Al on the Ge site (4-fold site) in Y2Co4GaGe3 in C222 (1 out of 9) was studied in DFT-LDA (remark: doubtful: it includes the strain energy of another functional's geometry), where its substitution energy equals 0.14 eV. Within BEEF-vdW, Pd on the Ag site in SrAu2Ag2 in I4/mmm (1 out of 10) is found to have a substitution energy of -0.25 eV. beta1-K2UF6 was studied in HSE06 hybrid DFT, where its net moment equals 0.22 μB per atom. Within mTASK, ZnAlPS in Cm is found to have a calculated band gap of 3.57 eV. Within HISS+SOC, the (100) surface of MgSe2 in C2/m (9.2 Å film) is found to have an electron affinity of 5.11 eV. Within HSE06 hybrid DFT, Mg2Rh2Zn in P4/mbm is found to have a density of states within about 0.4 eV of the Fermi level of 0.325 states/eV per atom. Ru on the Mg site in AlB2-type MgB2 (1 out of 18) was studied in r²SCAN+SOC, where its density of states within about 0.4 eV of the Fermi level equals 0.215 states/eV per atom. Within HSE06 hybrid DFT, the (10-10) surface of hexagonal CsVCl3 in P6_3/mmc (d_slab = 12.4 Å) (remark: not the ground state) is found to have a largest spin moment on one atom of 2.635 μB. The (1 1 0) surface of Sr2Ca2In2N in I4_1/amd (d_slab = 5.5 Å) was studied in r²SCAN+D3(BJ)-ATM (remark: doubtful: it includes the strain energy of another functional's geometry), where its surface energy equals 0.95 J/m². The (0 1 0) surface of SrLaCuTe3 in P2_1/m (d_slab = 4.4 Å) was studied in WC, where its calculated smallest direct gap equals 2.000 eV. Within MACE-MPA-0+D3(BJ) (machine-learned potential), a sheet of HfZrS2Te2 in P2/m (1 layer) is found to have a cleavage energy of 0.37 J/m². Within GGA-PBEsol, Mo substituting for Ge (site 2 of 2) in 4H-Ge in P63/mmc (1 in 32) is found to have a substitution energy of 3.07 eV. CaPb4S5 in Immm was studied in SG4, where its volume equals 25.0 Å³ per atom. A (101)-cut slab of Nb5Al3 (thickness ≈ 11 Å) was studied in r2SCAN meta-GGA, where its work function equals 4.26 eV. Within r²SCAN+rVV10, a neutral O vacancy (site 1 of 3) in FeTeO3F in P2_1/c (calculated in a cell of 48 atoms) (remark: not the ground state) is found to have a net spin moment of the cell of 38 μB and a largest spin moment on one atom of 4.062 μB. The (11-20) surface of Ca3N2 in P-3m1 (d_slab = 9.6 Å) was studied in WC (remark: doubtful: it includes the strain energy of another functional's geometry), where its surface energy equals 1.14 J/m². Ta3W3Mo2 in P-1 was studied in r2SCAN meta-GGA, where its lattice constant a equals 3.204 Å, its lattice constant b equals 4.551 Å and its lattice constant c equals 9.466 Å. CaV2O5 in Cmcm was studied in HSE06 hybrid DFT, where its calculated band gap equals 3.40 eV. Within PET-OMat-S (machine-learned potential), a neutral Ag-on-Zn antisite (next to 2 Ag, 1 La and 11 Zn) in LaAg2Zn10 in P-1 (26-atom cell, from the pure elements) is found to have a defect formation energy of 0.07 eV. A neutral interstitial B atom in Y6Ge2As3Se in P-1 (calculated in a cell of 36 atoms) was studied in r2SCAN meta-GGA, where its largest shift of a host atom equals 0.383 Å. FeCo2Pt in P4mm was studied in optB86b-vdW, where its net moment equals 1.57 μB per atom. The (1 1 0) surface of RhCu5 in P4/mmm (d_slab = 5.5 Å) was studied in PET-OMat-S (machine-learned potential), where its surface energy equals 1.71 J/m². Within r2SCAN meta-GGA, a neutral Ge vacancy in Hg2GeSe4 in I-4 (calculated in a cell of 35 atoms) is found to have a mean outward shift of the defect site's first shell of neighbours of -0.475 Å and a largest shift of a host atom of 1.305 Å. Within GGA-PBEsol, Pt3Bi4Te2 in P31m (remark: without LO-TO splitting) is found to have a top optical phonon of 155 cm⁻¹. Within r²SCAN+SOC, Re on the Ti site in L12 TiRh3 (1 out of 8) is found to have a substitution energy of 1.74 eV. Nb on the Ti site in MgZrTiO5 in Cmc2_1 (1 out of 6) was studied in HSE06 hybrid DFT (remark: doubtful), where its net spin moment of the cell equals 1 μB. Within HSE06 hybrid DFT, the (1 1 0) surface of CdO in Pm-3n (d_slab = 8.8 Å) is found to have a mean distance to the nearest neighbour of 2.124 Å, a distance between the film's outermost nuclei of 6.561 Å and a shortest distance between two atoms of 2.022 Å. A neutral Ni-on-Pt antisite (site 2 of 2) in MnFePt2Ni12 in P4/mmm (32-atom host supercell, chemical potentials taken from the elemental phases) was studied in GGA-PBEsol, where its defect formation energy equals 0.23 eV. The (100) surface of ThRh2B2C in I4/mmm (5.8 Å film) was studied in r²SCAN+SOC (remark: doubtful: it includes the strain energy of another functional's geometry), where its surface energy equals 2.32 J/m². Sc8Te7Se5 in Pm was studied in HSE06 hybrid DFT, where its calculated band gap equals 0.68 eV. The (0 0 1) surface of Ta2RuPt in C2/m (d_slab = 9.7 Å) was studied in PET-OMat-S (machine-learned potential), where its surface energy equals 2.13 J/m². Nb on the vanadium site in ZrV4Mo in F-43m (1 out of 16) was studied in GGA-PBEsol, where its density of states within about 0.4 eV of the Fermi level equals 1.210 states/eV per atom.